compound  symmetry  system  functional  remark  quadrupole coupling eQVzz/h of ⁴⁷Ti [MHz]
anatase TiO2  I41/amd  Cu on Ti's site, charge -2, spin 1/2, about C2v symmetry, nucleus: Ti with 6 O at 1.83 to 2.02 Å, 2.99 Å from the atom with the most spin, mean of 4 alike  r2SCAN on HSE06 geometries  not checked against measurements  -12.9